Formula, Case, Functional, Remark, ¹¹⁵In quadrupolar coupling constant C_Q [MHz], Quadrupolar asymmetry
amorphous InGaZnO4 of low density (5.24 g/cm³), "In atom (bonded to 6 O; 3.03 Å from the defect) at interstitial H (charge -1; as a hydroxyl; nearest metals Ga at 2.4 Å, Zn at 2.5 Å, Ga at 2.6 Å, Zn at 2.6 Å and Zn at 3.0 Å)", r2SCAN, "such values missed their lab check, which had only other elements; a learned potential made the glass; metals trap two of the electrons, and in HSE06 such forms are almost never as stable as charge +1; includes a lasting rearrangement of the glass; the sign means little, as η is near 1", -108, 0.95